{"formula": "orthorhombic ZrPtGe", "sg": "Pnma", "case": "dilute Ag solute", "xc": "r2SCAN", "remark": "it replaces Pt", "heat of solution at saturation [eV]": 0.51, "change of volume [Å³ per solute atom]": 2.8}
{"formula": "monoclinic ZrO2", "case": "Nb_Zr-F_O", "xc": "PBE0", "binding energy (positive if they attract) (F_O(+1) + Nb_Zr(+1) → F_O–Nb_Zr(+2)) [eV]": -0.30, "binding energy (positive if they attract) (F_O(+1) + Nb_Zr(0) → F_O–Nb_Zr(+1)) [eV]": 0.01, "binding energy (positive if they attract) (F_O(+1) + Nb_Zr(-1) → F_O–Nb_Zr(0)) [eV]": 0.37}